First-principles data

| Formula | Symmetry | System | Functional | Remark | Isotropic ¹³C hyperfine coupling constant [MHz] | Axial component b of the carbon-13 hyperfine tensor (A∥ = a + 2b) [MHz] |
|---|---|---|---|---|---|---|
| C | Fd3̄m, #227 | Be–vacancy complex (Be_C–v_C), charge -1, spin 1/2, about Cs symmetry, nucleus: C with 3 C at 1.51 to 1.53 Å and 1 Be at 1.74 Å, 4.02 Å from the atom with the most spin | r2SCAN on HSE06 geometries | in a test radical the isotropic part was over 25% off the all-electron value | 42.0 | 8.34 |